Calculated properties

gaseous HfF4(C2H4), name: (ethylene)tetrafluorohafnium by binary-encounter-Bethe (BEB) theory on G0W0 levels//ωB97X-D3(BJ) (remark: not checked against measurements) → total electron-impact ionization cross section at 100 eV 13.2 Å², total electron-impact ionization cross section at 200 eV 11.7 Å², total electron-impact ionization cross section at 500 eV 7.46 Å², total electron-impact ionization cross section at 1000 eV 4.69 Å²